Simulation summary

amorphous InGaZnO4 quenched at 3 K/ps, Ga atom (bonded to 4 O; 3.48 Å from the defect) at interstitial H (charge -1; as a hydroxyl; nearest metals Ga at 2.6 Å, Ga at 2.6 Å, Zn at 3.1 Å, Zn at 3.1 Å and Zn at 3.2 Å)
functional: LAK on r2SCAN geometries
remark: such values missed their lab check; a learned potential made the glass; metals trap two of the electrons, and in HSE06 such forms are almost never as stable as charge +1; includes a lasting rearrangement of the glass
quadrupole coupling C_Q of ⁷¹Ga: 17.9 MHz